DFT results

Within PBE0-D3(BJ) on r2SCAN+rVV10 geometries, the reaction Ge-Se + H2S → Ge-SH + H-Se of one molecule with one Ge-Se bond in amorphous GeSe2 (at one 2.44 Å bond picked for a low transition state, with the attacked Ge bonded to 2 Se, and the leaving Se to 2 Ge at an angle of 94° to the bond) (remark: not checked against measurements; a learned potential made the glass) is found to have an energy of the pre-reaction complex relative to the gas-phase molecule and the bare glass of -0.30 eV.